At the DFT (r2SCAN) level, TiNb2TaC4 (space group P4/mmm, no. 123) shows an a of 4.442 Å and a length of lattice vector c of 4.443 Å.